CHCOH adsorbed on the Rh(100) surface
functional: rev-vdW-DF2
d(C_ads–Rh_surf), shortest: 2.06 angstrom
r(C–H) within the adsorbate: 1.10 angstrom
intramolecular C–C bond length of the adsorbed species: 1.43 angstrom
r(C–O) within the adsorbate: 1.36 angstrom
r(O–H) within the adsorbate: 0.98 angstrom

bare β-Si3N4(0001), reaction ZrCp(NMe2)3 → Zr(C5H5)(NMe2)2* + NMe2* (dissociative adsorption), cell area 1.50 nm²
functional: transition-state theory on HSE06-D3(BJ)//r2SCAN+rVV10
remark: r2SCAN+rVV10 missed its lab check on barriers
log10(k/s⁻¹) from the adsorbed state at 100 °C: -3.7
log10(k/s⁻¹) from the adsorbed state at 200 °C: -0.2
log10(k/s⁻¹) from the adsorbed state at 300 °C: 2.0
log10(k/s⁻¹) from the adsorbed state at 400 °C: 3.6